First-principles data

[BLYP] Ba3Hf2TiO9 (space group P-3m1), neutral Ba vacancy (site 1 of 2), 30-atom cell (remark: doubtful): net spin moment of the cell = 1.938 μB
[DFT-PBE] dolomite-type SrB2SnO6 (space group R-3), In substituting for Sn, 1 in 4: net spin moment of the cell = 1 μB, largest spin moment on one atom = 0.054 μB